Formula  Case  Method  Remark  ΔE<sub>diss</sub>(0 K) [eV]
gas-phase dissociation SnH2(NCMe)⁻ (in loosely held pieces) → SnH2⁻ + MeCN  NCMe: acetonitrile  ωB97M-V//ωB97X-D3(BJ)  not checked against measurements  0.47
the gas-phase dissociation AlCl2(OH2)⁺ → AlCl2 + H2O⁺  -  ωB97M-V//ωB97X-D3(BJ)  not checked against measurements  7.09
gas-phase dissociation InMe2(NiPr2)⁻ → InMe2⁻ + NiPr2  -  ωB97M-V//ωB97X-D3(BJ)  not checked against measurements  1.75
AsHBr⁺ + H dissociation pathway of isolated AsH<sub>2</sub>Br⁺  -  ωB97M-V//ωB97X-D3(BJ)  not checked against measurements  2.01
the gas-phase dissociation Co(C2Me2)(CO)(NO)⁺ → Co(C2Me2)(NO)⁺ + CO  C2Me2: 2-butyne  ωB97M-V//ωB97X-D3(BJ)  not checked against measurements; far from the other functionals; spin-contaminated; a ground state's spin is unsure  0.92
gas-phase dissociation C6H5F⁺ → C6H4F⁺ (SMILES Fc1[c]cccc1) + H  parent molecule: fluorobenzene  ωB97M-V//ωB97X-D3(BJ)  not checked against measurements  4.79
the gas-phase dissociation TaCl5(PMe3)⁺ → TaCl4(PMe3)⁺ + Cl  -  ωB97M-V//ωB97X-D3(BJ)  not checked against measurements  1.32
gas-phase reaction Co(O)H<sub>2</sub>⁻ → CoH<sub>2</sub>⁻ + O  -  ωB97M-V//ωB97X-D3(BJ)  not checked against measurements; unsure, as CCSD(T) disagrees; the double hybrid and the other functionals disagree; a ground state's spin is unsure  3.87
gas-phase release of a singly charged hydrogen cation from SiHClBr<sub>2</sub>⁺ to form SiClBr<sub>2</sub>  -  ωB97M-V//ωB97X-D3(BJ)  not checked against measurements  6.89
the gas-phase dissociation InF3(C2H4)⁻ → InF3⁻ + C2H4  -  ωB97M-V//ωB97X-D3(BJ)  not checked against measurements  0.16
bond cleavage in the gas-phase W(NO) anion yielding neutral W and the NO anion  -  ωB97M-V//ωB97X-D3(BJ)  not checked against measurements; a ground state's spin is unsure; spin-contaminated  4.36
the gas-phase dissociation CF4⁺ (in loosely held pieces) → CF3 + F⁺  -  ωB97M-V//ωB97X-D3(BJ)  not checked against measurements  8.69
the gas-phase dissociation AlMe2(OH2)⁻ (in loosely held pieces) → AlMe(OH2)⁻ (as loosely held pieces) + CH3  -  ωB97M-V//ωB97X-D3(BJ)  not checked against measurements  2.98
gas-phase dissociation SiMe(CF3)⁺ → SiMe⁺ + CF3  -  ωB97M-V//ωB97X-D3(BJ)  not checked against measurements  1.17
gas-phase reaction GeCl<sub>2</sub>I<sub>2</sub>⁻ → GeClI<sub>2</sub>⁻ + Cl  -  ωB97M-V//ωB97X-D3(BJ)  not checked against measurements  2.21
gas-phase reaction SnF<sub>4</sub>⁻ → SnF<sub>3</sub>⁻ + F  -  ωB97M-V//ωB97X-D3(BJ)  not checked against measurements  2.85